DFT results

WPt₉Cu₂ [No. 123] was studied in DFT-r2SCAN, where its 400–700 nm absorption cross section per volume of a sphere in water in the small-particle limit equals 10 μm²/μm³ and its 700–1350 nm absorption cross section per volume of a sphere in water in the small-particle limit equals 2.5 μm²/μm³.
Within DFT-r2SCAN, SrIrIn5 [P4/mmm] is found to have a ħω_p (intraband, unscreened) of 4.83 eV, a minimum Drude plasma frequency over polarization directions of 4.53 eV, a lowest bulk plasmon energy of 11.76 eV, a negative of the ratio of the real to the imaginary part of the permittivity at 633 nm of 0.32, a fraction of incident sunlight absorbed by an opaque specimen of 36 % and a VLT (10 nm film) of 21 %.
Y₄Ti₃GeO₁₄ [No. 166] was studied in DFT-r2SCAN, where its ΔE_hull equals 6 meV per atom, its energy of cohesion equals 6.82 eV atom⁻¹ and its density ρ equals 5.20 g/cm^3.
CrFe₃Al₂ [No. 65] was studied in DFT-r2SCAN, where its C11 equals 247 GPa, its C12 equals 36.6 GPa, its C13 equals 121 GPa, its C22 equals 256 GPa, its C23 equals 109 GPa and its C33 equals 217 GPa.
Within DFT-r2SCAN, Sr₃Cu₄ [No. 63] is found to have a Bader volume averaged over Sr sites of 22.0 Å³ and a Bader volume averaged over Cu sites of 25.8 Å³.
Cs₈Au₃Br₄Cl [No. 166] was studied in r2SCAN+rVV10, where its Cl 3p electron count per atom (filled states) equals 5.8 and its normalized first moment of the occupied Cl 3p projected density of states about the VBM equals -1.64 eV.
MgRhAg [No. 156] was studied in DFT-r2SCAN, where its ħω_p (intraband, unscreened) equals 4.36 eV, its minimum Drude plasma frequency over polarization directions equals 4.07 eV, its negative of the ratio of the real to the imaginary part of the permittivity at 633 nm equals 0.16, its fraction of incident sunlight absorbed by an opaque specimen equals 41 %, its VLT (10 nm film) equals 25 % and its hyperbolic bandwidth equals 0.00 eV.
Within DFT-r2SCAN, Sr₅Au₄Ge [No. 123] is found to have a mean net atomic charge of Sr from Bader analysis of 1.35 e, a mean net atomic charge of Au from Bader analysis of -1.32 e and a mean net atomic charge of Ge from Bader analysis of -1.46 e.
Ag₂Sb [No. 12] was studied in DFT-r2SCAN, where its reflectance at a wavelength of 450 nm equals 60 %, its reflectance at a wavelength of 550 nm equals 60 %, its reflectance at a wavelength of 633 nm equals 64 % and its reflectance at a wavelength of 650 nm equals 66 %.
CuHg₂Pt₂O₆ [No. 12] was studied in DFT-HSE06, where its calculated electronic band gap equals 0.00 eV.
Within DFT-r2SCAN, Mn₄Co₈Ga₃Si [No. 166] is found to have an electric field gradient Vzz at Si of -0.70 ×10²¹ V/m² and an asymmetry parameter of the electric field gradient at Si of 0.00.
Mg₂Ag₆Zn₃ [No. 12] was studied in DFT-r2SCAN, where its reflectance at a wavelength of 450 nm equals 70 %, its reflectance at a wavelength of 550 nm equals 67 %, its reflectance at a wavelength of 633 nm equals 75 % and its reflectance at a wavelength of 650 nm equals 76 %.
Within DFT-HSE06, Rb₃BAsP [No. 9] is found to have a calculated electronic band gap of 2.28 eV.
Cr₂TaS₆ [No. 12] was studied in r2SCAN+rVV10, where its C44 equals 27.7 GPa, its C55 equals 34.2 GPa, its C66 equals 21.0 GPa, its C15 equals 13.7 GPa, its C25 equals 4.2 GPa and its C35 equals 29.2 GPa.
Within DFT-r2SCAN, SrCu₄Ga₄ [No. 87] is found to have a bulk modulus of 84 GPa.
YCuW₂O₈ [No. 2] was studied in DFT-r2SCAN, where its heat of formation equals -2.46 eV atom⁻¹.
Within r2SCAN+U, Rb₂PuTa₃O₁₂ [No. 166] is found to have a Ta 5d electron count per atom (filled states) of 2.3, a normalized first moment of the occupied Ta 5d projected density of states about the VBM of -3.48 eV, an O 2p electron count per atom (filled states) of 4.8 and a normalized first moment of the occupied O 2p projected density of states about the VBM of -2.22 eV.
Within r2SCAN+rVV10, Sb₂OF₈ [No. 12] is found to have a mean net atomic charge of Sb from Bader analysis of 3.36 e, a mean net atomic charge of O from Bader analysis of -1.27 e and a mean net atomic charge of F from Bader analysis of -0.68 e.
Within DFT-r2SCAN, SrNp(PO4)2 [Cmce] is found to have an average volume per atom of 13.1 A^3/atom.
Within DFT-r2SCAN, Cs₂S₂O₃·H₂O [No. 12] is found to have an electron effective mass of 6.40 m0.
Mg₃Ru₃Ge₂Si [No. 189] was studied in DFT-r2SCAN, where its Ru 4d contribution to N(EF) in states per eV per Ru atom equals 0.68, its Ge 4s contribution to N(EF) in states per eV per Ge atom equals 0.026, its Ge 4p contribution to N(EF) in states per eV per Ge atom equals 0.49 and its Si 3p contribution to N(EF) in states per eV per Si atom equals 0.13.
Within DFT-r2SCAN, SrLa₄Au₅ [No. 123] is found to have a plasma frequency of 4.56 eV, a root-mean-square Fermi velocity of 5.66 ×10⁵ m/s, a ρ0 × λ of 13.9 ×10⁻¹⁶ Ω m², a smallest principal plasma frequency of 3.95 eV, a highest plasma frequency ωp in any direction of 4.84 eV and an electrical resistivity times electron mean free path (ρ·λ) for transport along the best axis of 12.2 ×10⁻¹⁶ Ω m².
TmNiSb [F-43m] was studied in DFT-r2SCAN, where its minimum Ni–Sb interatomic distance equals 2.71 Å and its minimum Tm–Ni interatomic distance equals 2.71 Å.
Rb2Hg2PdBr8 [C2/m] was studied in DFT-HSE06, where its calculated electronic band gap equals 2.76 eV.
Within r2SCAN+rVV10, C₂₀H₁₂Cl₂HgN₂ [No. 13] is found to have an electron effective mass of 9.80 m0.
Within DFT-r2SCAN, TlOF [Pnma] is found to have a heat of formation of -1.40 eV atom⁻¹.
Within DFT-r2SCAN, ScCu2Au [Pmmn] is found to have an interband imaginary permittivity ε″ at 3 eV of 13 and an interband imaginary permittivity ε″ at 5 eV of 11.
Within DFT-r2SCAN, LaFeAl₅ [No. 123] is found to have a heat of formation of -0.25 eV atom⁻¹.
Ca₂AgF₆ [No. 2] was studied in r2SCAN shifted to the HSE06 gap, where its n(589 nm) at 41° from the b axis equals 1.51, its refractive index at 589 nm in a direction 52° from the a axis equals 1.63 and its n (λ = 589 nm, E at 42° to c) equals 1.72.
Within r2SCAN+rVV10, Cs₂Pb₂PaS₆ [No. 12] is found to have an interband imaginary permittivity ε″ at 0.5 eV of 3.9, an interband imaginary permittivity ε″ at 0.75 eV of 0.83, an interband imaginary permittivity ε″ at 1 eV of 1.9, an interband imaginary permittivity ε″ at 1.25 eV of 1.4, an interband imaginary permittivity ε″ at 1.5 eV of 1.0 and an interband imaginary permittivity ε″ at 2 eV of 0.40.
ZnSnVF₆ [No. 163] was studied in r2SCAN+SOC, where its orbital magnetic moment of vanadium with spins along c equals -0.028 Bohr magnetons and its V orbital moment for magnetization along [1 1̄ 0] equals -0.027 Bohr magnetons.
Within DFT-r2SCAN, CaCu₂Al₅ [No. 71] is found to have a Cu 3d electron count per atom (filled states) of 9.7, an occupied Cu 3d band center relative to the Fermi level of -4.23 eV, an Al 3p electron count per atom (filled states) of 2.4 and an occupied Al 3p band center relative to the Fermi level of -3.68 eV.